- tetragonal Y2MoO2 (I4/mmm): DFT-r2SCAN (remark: not the ground state) ρ 5.385 g/cm^3, average nearest-neighbor distance ⟨dNN⟩ 2.472 Å, length of lattice vector a 3.911 Å, c 12.33 Å, average of the 20 shortest interatomic distances from the Mo site 3.606 Å